crystal & space group & functional & formation enthalpy [eV per atom] \\
\hline
Sc3S2 & R-3m & PET-OMAD-S (machine-learned potential) & -1.63 \\